DFT results

## C8H12I2N4Se2 (P-1, triclinic)
r2SCAN+rVV10 results
effective mass of holes in a direction inclined at 13° to [01−1]: 2.9 m0
hole effective mass at 18° from the a axis: 6.6 m0
effective mass of holes in a direction inclined at 7° to [1−1−1]: 18 m0

## VSe2 (P-6m2, hexagonal)
r2SCAN+rVV10 results
effective mass of holes in the a–b plane: 1.9 m0
hole effective mass along the c axis: 3.4 m0

## orthorhombic Ca2Sn
DFT-r2SCAN results
mh* (∥ a): 0.17 m0
hole effective mass along the c axis: 0.97 m0
hole effective mass along the b axis: 1.5 m0

## Na2LiI3 (Immm, orthorhombic)
r2SCAN+rVV10 results
mh* (∥ a): 1.1 m0
hole effective mass along the b axis: 1.6 m0
hole effective mass along the c axis: 2.7 m0

## PbGd2I2 (P-3m1, trigonal)
r2SCAN+rVV10 results
effective mass of holes in the a–b plane: 0.64 m0
hole effective mass along the c axis: 13 m0

## MnGaF5 (C2/c, monoclinic)
r2SCAN+U results
mh* (∥ a): 4.8 m0
hole effective mass along the b axis: 9.8 m0

## Mn(BF4)2 (Pnma, orthorhombic)
r2SCAN+U results
hole effective mass along the b axis: 5.5 m0

## NaZn2(HPO4)(PO4) (P-1)
DFT-r2SCAN results
hole effective mass mh* at 10° from the b* axis: 4.2 m0
mh* (∥ a): 6.9 m0

## C4H14Br2N2 (P21/c, monoclinic)
r2SCAN+rVV10 results
mh* (20° from c): 1.1 m0
effective hole mass along a direction tilted 20° from the normal to the b–c plane: 4.0 m0
hole effective mass along the b axis: 4.8 m0

## BaSm2O4 (Pnma, orthorhombic)
DFT-r2SCAN results
hole effective mass along the b axis: 3.9 m0
mh* (∥ a): 4.2 m0
hole effective mass along the c axis: 4.5 m0

## PbSbO(PO4) (P-1)
DFT-r2SCAN results
effective mass of holes in a direction inclined at 11° to [11−1]: 0.89 m0
hole effective mass mh* at 22° from the b* axis: 1.5 m0
effective hole mass along a direction tilted 22° from the normal to the b–c plane: 4.7 m0

## Na5GeP3 (P21/c, monoclinic)
DFT-r2SCAN results
hole effective mass along the b axis: 1.7 m0
hole effective mass at 6° from the normal to the ab plane: 1.8 m0
hole effective mass at 6° from the a axis: 5.0 m0

## C15H13N3O2S (P-1)
r2SCAN+rVV10 results
mh* (∥ a): 5.1 m0

## C5H5O2N3 (P21/m)
r2SCAN+rVV10 results
mh* (6° from c): 2.2 m0
hole effective mass along the b axis: 3.5 m0
effective hole mass along a direction tilted 6° from the normal to the b–c plane: 7.6 m0

## Gd3BiSn4O14 (R-3m, rhombohedral)
DFT-r2SCAN results
effective mass of holes in the a–b plane: 4.5 m0
hole effective mass along the c axis: 1.3 m0

## Rb2LiInAs2 (Ibam, orthorhombic)
r2SCAN+rVV10 results
mh* (∥ a): 0.45 m0
hole effective mass along the c axis: 0.71 m0
hole effective mass along the b axis: 5.1 m0